Calculated properties

According to derived from first-order quasi-harmonic phonons in HSE06 (with r2SCAN's k-mesh correction), orthorhombic Ga2 O4 Pb1 [#40] has a thermoelastic relaxation strength at 300 K (HSE06) of 3.03 parts per thousand.
According to derived from first-order quasi-harmonic phonons in HSE06 (with r2SCAN's k-mesh correction), CaHf15O31 [P1] has a thermoelastic relaxation strength at 300 K (HSE06) of 6.58 parts per thousand.
At the derived from first-order quasi-harmonic phonons in HSE06 (with r2SCAN's k-mesh correction) level, cubic beryllium carbide [#225] shows a thermoelastic relaxation strength at 300 K (HSE06) of 7.90 parts per thousand.
At the derived from first-order quasi-harmonic phonons in HSE06 (with r2SCAN's k-mesh correction) level, tetragonal Hf1 Te4 [#124] shows a thermoelastic relaxation strength at 300 K (HSE06) of 8.78 parts per thousand.